Computed values

| formula | symmetry | method | calculated band gap [eV] |
|---|---|---|---|
| YBO3 | R-3c | DFT-HSE06 | 7.05 |
| trigonal CdPb2F6 | #164 | DFT-HSE06 | 5.04 |
| rhombohedral AlAsO3 | #148 | DFT-HSE06 | 5.11 |
| cubic Sn3YAs4 | #221 | DFT-r2SCAN | 0.00 |